First-principles data

Calculations on Al2Pd [No. 225] with the RPA on a second structure type (on r2SCAN's orbitals) yield a relative energy of the rutile form by the RPA of 321 meV per atom and an absolute RPA energy difference from the rutile form of 321 meV per atom.
Calculations on CaH2 (calcium hydride) [No. 225] with the RPA on a second structure type (on r2SCAN's orbitals) yield a relative energy of the rutile form by the RPA of 83 meV per atom and an absolute RPA energy difference from the rutile form of 83 meV per atom.